Task: estimate the DFT-HSE06 result for oxygen interstitial near the heterointerface of an amorphous HfO2 film on amorphous In3GaZn2O8 (4.3 Å from interface 2 in the amorphous In3GaZn2O8 layer, with 2 In and 2 Zn nearest neighbors at charge +2 versus 3 In and 1 Zn at charge -2) (remark: one site in one model; a metastable level; the glass itself may hold the carrier; includes a wider rearrangement of the stack; not converged with the cell's size; this method missed its lab check; includes rebonding).
Answer: vertical trap level ET − EV(a-In3GaZn2O8) for charge -1 → -2 2.47 eV, E_rel (q: -1 → -2, after the vertical transition) 1.60 eV and mass-weighted structural difference between the equilibrium geometries in charge states -1 and -2 9.2 amu^½ Å